First-principles data

Within PBEsol ΔSCF on r2SCAN+rVV10 geometries, a surface Al atom (bonded to 3 N, and to C of the adsorbate; 1.8 Å below the adsorbate-free surface's top heavy atom) beside intact adsorbed CO on F-covered AlN(0001) (3 F per 4 topmost Al) (adsorption density 1.00 nm⁻²) (remark: its lab check passed, but had no case like this; the slab has an unscreened polarization field; the slab's own field lowers the top's lines by roughly 0.55 eV against the substrate's; its calibration, in a metal, may not carry over; a bond of the surface opens) is found to have a core-level Al 2p3/2 binding energy (from the vacuum level of the adsorbate-free surface, calibrated to one measured line) of 80.30 eV.
Within PBEsol ΔSCF on r2SCAN+rVV10 geometries, a surface Al atom (bonded to 8 Al, and to O of the adsorbate; 0.2 Å above the adsorbate-free surface's top heavy atom) beside intact adsorbed HCOOH on clean Al(111) (adsorption density 0.91 nm⁻²) (remark: its lab check passed, but had no case like this) is found to have a core-level Al 2p3/2 binding energy (from the Fermi level, calibrated to one measured line) of 73.11 eV and a core-level Al 2p3/2 binding-energy shift (relative to the substrate's own line) of 0.46 eV.
An Al atom (in C4H13AlNO; bonded to H, O and N, and to 3 O of the surface) of the adsorbed product of the step O-AlH2(NEtMe2)* + H2O → O-AlH(OH)(NEtMe2)* + H2 (earlier: AlH3(NEtMe2) binds at O-H and loses H as H2) on α-Al$_{2}$O$_{3}$ (0001) (hydroxylated, bridging OH: 15.3 nm⁻²) (adsorption density 0.73 nm⁻²) was studied in r2SCAN ΔSCF on r2SCAN+rVV10 geometries (remark: its lab check passed, but had no case like this; its calibration, in a metal, may not carry over; the product may have lower forms), where its core-level Al 2p3/2 binding energy (from the vacuum level of the adsorbate-free surface, calibrated to one measured line) equals 77.37 eV.